Calculated properties

In2MnZnF6 [Fm-3m], under biaxial strain of -1% in the (110) plane; DFT (PBEsol); volume 14 Å³ per atom
SiSSe [Cc], keeping the GeSSe lattice; HSE06 hybrid DFT; calculated band gap 3.8 eV
ordered HgSi0.25Ge0.75 [R3m]; HSE06 hybrid DFT (remark: without LO-TO splitting); highest zone-center phonon 430 cm⁻¹
Mg2Zn3CdS2Se4 [P1]; PET-OMat-S (machine-learned potential) (remark: without LO-TO splitting); highest zone-center phonon 333 cm⁻¹